Mg₄Te₃S in Pmm2, interstitial Cl (Clᵢ) / r²SCAN+rVV10 / relaxation volume Ω_rel of an interstitial chlorine atom 18.3 Å^3 / net cell magnetic moment change ΔM for one added Cl atom 0.00 μ_B